| Compound | Space group | Method | Heat of formation [eV/atom] |
|---|---|---|---|
| CaCu2H2 | P6/mmm | DFT (r2SCAN) | -0.10 |
| Na4BaBi2 | R-3m | r2SCAN+rVV10 | -0.69 |
| CsLu2F7 | Cmmm | DFT (r2SCAN) | -4.14 |
| Zr2PbN | P63/mmc | DFT (r2SCAN) | -1.10 |